Calculated properties

* clean (110) surface of tungsten, surface W atom (bonded to 10 W, and to Si of the adsorbate; level with the adsorbate-free surface's top heavy atom) beside reacted SiMe3Cl (split into C3H9Si (on W) and Cl (on W)), surface coverage 0.88 nm⁻²: r2SCAN on r2SCAN+rVV10 geometries (remark: other products may be lower) ground-state Bader charge of W 0.04 e, QTAIM charge of W in the presence of the core hole, including the hole's charge -0.58 e